Computed values

At the ωB97X-D3(BJ) level, the product-side complex on the gas-phase ligand-exchange pathway from InF3 + BCl3 to InClF2 + BCl2F (singlet) shows a S − S(separated reactants) at 298 K and 1 bar of -161.0 J/(mol K), a F···B separation in the additional bonding contact between the reactants of 1.50 Å, a Mayer bond order for the additional inter-reactant F-B bond of 0.77 and a Hirshfeld fragment charge (first reactant) of 0.25 e.
At the ωB97X-D3(BJ) level, the reactant complex of the gas-phase abstraction Sc(Me-amd)3 + H → Sc(CH3NC(CH3)NCH2)(Me-amd)2 + H2 (doublet; Me-amd: N,N'-dimethylacetamidinate) shows a S − S(separated reactants) at 298 K and 1 bar of -68.0 J/(mol K), a Hirshfeld fragment charge (first reactant) of -0.02 e and a sum of atomic spin populations over the first reactant of 0.15.